Simulation summary

| Formula | Symmetry | Case | Functional | Result |
|---|---|---|---|---|
| In2NiPd | Pmm2, No. 25 | - | r2SCAN | longest Ni bond length in the first coordination shell 3.214 Å |
| Ni3Ag6InSb | Cm | +0.5% uniaxial strain along [010] | r2SCAN | longest Ni bond length in the first coordination shell 3.011 Å |
| Cr5Nb6Ni | Immm, No. 71 | - | r2SCAN | longest Ni bond length in the first coordination shell 2.693 Å |
| MnPt4CoNi3 | Imm2 | +3% biaxial strain in the (001) plane | PBEsol | longest Ni bond length in the first coordination shell 2.818 Å; perpendicular strain ε⊥ along the (001) normal -2.147 % |
| Ir2NiCuAl6 | Amm2 | at 5 GPa | r2SCAN | longest Ni bond length in the first coordination shell 3.086 Å; (V − V0)/V0 -2.698 % |
| Fe7Ni | Cmmm, No. 65 | +3.6% (001) biaxial strain | PBEsol | longest Ni bond length in the first coordination shell 2.500 Å; perpendicular strain ε⊥ along the (001) normal -2.822 % |
| InNi2 | Cmcm, No. 63 | +1.5% uniaxial deformation along [100] | r2SCAN | longest Ni bond length in the first coordination shell 2.854 Å; average lateral strain -0.639 % |
| TaNi3 | Pmmn | +1% uniaxial strain along [100] | r2SCAN | longest Ni bond length in the first coordination shell 2.666 Å; average lateral strain -0.267 % |